Calculated properties

low quartz (SiO2), C dopant on a Si site paired with H in an interstitial position, most stable geometry for each charge state
functional: DD-r2SCAN
remark: not checked against measurements
algebraically smallest eigenvalue of Pij, the elastic dipole tensor, in the +1 charge state with EF at the valence-band edge (positive if the crystal expands): -7.3 eV
median eigenvalue of Pij for q = +1 and EF = Ev (positive = lattice expansion): -6.2 eV
P1 in the +1 charge state for EF = Ev (elastic dipole principal values ordered P1 ≥ P2 ≥ P3, positive for dilatation of the crystal): 2.5 eV

4H-SiC, Tc dopant on a Si site, most stable geometry for each charge state
functional: HSE06
remark: not checked against measurements
algebraically smallest eigenvalue of Pij, the elastic dipole tensor, in the +1 charge state with EF at the valence-band edge (positive if the crystal expands): 2.9 eV
median eigenvalue of Pij for q = +1 and EF = Ev (positive = lattice expansion): 9.7 eV
P1 in the +1 charge state for EF = Ev (elastic dipole principal values ordered P1 ≥ P2 ≥ P3, positive for dilatation of the crystal): 9.7 eV

baddeleyite-type HfO2, F dopant on an O site paired with a Ti dopant on a Hf site, most stable geometry for each charge state
functional: HSE06
remark: the supercell may bias an open shell's anisotropy; not checked against measurements
minimum principal component of the elastic dipole tensor for q = 0 (positive = expansive): -5.9 eV
intermediate eigenvalue of the elastic dipole tensor in charge state 0 (positive for lattice expansion): -2.7 eV
maximum eigenvalue of the elastic dipole tensor Pij for q = 0 (positive = expansive): 0.0 eV

HfZrO4 (space group Pc), Cu on Hf's site, an ordered alloy, in its lowest form at each charge
functional: HSE06
remark: the supercell may bias an open shell's anisotropy; not checked against measurements
algebraically smallest eigenvalue of Pij, the elastic dipole tensor, in the -2 charge state with EF at the valence-band edge (positive if the crystal expands): -2.6 eV
median eigenvalue of Pij for q = -2 and EF = Ev (positive = lattice expansion): 0.7 eV
P1 in the -2 charge state for EF = Ev (elastic dipole principal values ordered P1 ≥ P2 ≥ P3, positive for dilatation of the crystal): 8.3 eV

Si, substitutional Ni dopant, most stable geometry for each charge state
functional: r²SCAN
remark: the spin is unsure
algebraically smallest eigenvalue of Pij, the elastic dipole tensor, in the -1 charge state with EF at the valence-band edge (positive if the crystal expands): -11.3 eV
median eigenvalue of Pij for q = -1 and EF = Ev (positive = lattice expansion): -5.4 eV
P1 in the -1 charge state for EF = Ev (elastic dipole principal values ordered P1 ≥ P2 ≥ P3, positive for dilatation of the crystal): 2.4 eV

α-Al2O3 (space group R-3c, rhombohedral), Sb dopant on an Al site, most stable geometry for each charge state
functional: r²SCAN
remark: not checked against measurements
algebraically smallest eigenvalue of Pij, the elastic dipole tensor, in the +2 charge state with EF at the valence-band edge (positive if the crystal expands): 10.2 eV
median eigenvalue of Pij for q = +2 and EF = Ev (positive = lattice expansion): 10.2 eV
P1 in the +2 charge state for EF = Ev (elastic dipole principal values ordered P1 ≥ P2 ≥ P3, positive for dilatation of the crystal): 25.4 eV

AlN, As dopant on a N site, most stable geometry for each charge state
functional: DD-r2SCAN
remark: the spin is unsure; not checked against measurements
algebraically smallest eigenvalue of Pij, the elastic dipole tensor, in the +2 charge state with EF at the valence-band edge (positive if the crystal expands): 13.9 eV
median eigenvalue of Pij for q = +2 and EF = Ev (positive = lattice expansion): 21.6 eV
P1 in the +2 charge state for EF = Ev (elastic dipole principal values ordered P1 ≥ P2 ≥ P3, positive for dilatation of the crystal): 28.3 eV

theta-TaN, P dopant on a Ta site
functional: r²SCAN
remark: not checked against measurements
algebraically smallest eigenvalue of Pij, the elastic dipole tensor (positive if the crystal expands): 0.8 eV
P2, elastic dipole tensor eigenvalue with P1 ≤ P2 ≤ P3 (positive for expansion): 1.5 eV
largest principal value of the elastic dipole tensor (positive for lattice expansion): 2.6 eV

wurtzite GaN (space group P63mc), Fe on Ga's site next to a vacancy of Ga, in the lowest form on its migration path
functional: PBEsol
remark: a rival form or path lies close; the supercell may bias an open shell's anisotropy; not checked against measurements
algebraically smallest eigenvalue of Pij, the elastic dipole tensor, in the -3 charge state with EF at the valence-band edge (positive if the crystal expands): 2.9 eV
median eigenvalue of Pij for q = -3 and EF = Ev (positive = lattice expansion): 3.4 eV
P1 in the -3 charge state for EF = Ev (elastic dipole principal values ordered P1 ≥ P2 ≥ P3, positive for dilatation of the crystal): 9.0 eV

zircon-type HfSiO4, Sn dopant on a Hf site, most stable geometry for each charge state
functional: r²SCAN
remark: not checked against measurements
minimum principal component of the elastic dipole tensor for q = 0 (positive = expansive): -2.2 eV
intermediate eigenvalue of the elastic dipole tensor in charge state 0 (positive for lattice expansion): -2.2 eV
maximum eigenvalue of the elastic dipole tensor Pij for q = 0 (positive = expansive): 0.9 eV

Ag, substitutional Si dopant paired with a vacancy, in the lowest-energy configuration along its migration path
functional: r²SCAN
remark: a rival form or path lies close; the same calculation in PBEsol missed its lab check
algebraically smallest eigenvalue of Pij, the elastic dipole tensor (positive if the crystal expands): -6.0 eV
P2, elastic dipole tensor eigenvalue with P1 ≤ P2 ≤ P3 (positive for expansion): -5.1 eV
largest principal value of the elastic dipole tensor (positive for lattice expansion): -4.7 eV

monoclinic ZrO2, Ti dopant on a Zr site, most stable geometry for each charge state
functional: HSE06
remark: the supercell may bias an open shell's anisotropy; not checked against measurements
algebraically smallest eigenvalue of Pij, the elastic dipole tensor, in the -1 charge state with EF at the valence-band edge (positive if the crystal expands): -5.6 eV
median eigenvalue of Pij for q = -1 and EF = Ev (positive = lattice expansion): -4.6 eV
P1 in the -1 charge state for EF = Ev (elastic dipole principal values ordered P1 ≥ P2 ≥ P3, positive for dilatation of the crystal): -0.2 eV